| crystal | symmetry | case | method | result |
|---|---|---|---|---|
| nickel phosphorus triselenide | C2/m | (130) surface plane, outermost layer 2 Se, subsurface Se, from the bulk band edges | r²SCAN+rVV10 | ionization energy 5.84 eV |
| YPt2Si | Pnma | (100) surface plane, outermost layer Y, subsurface Si | DFT (r2SCAN) | WF 2.84 eV |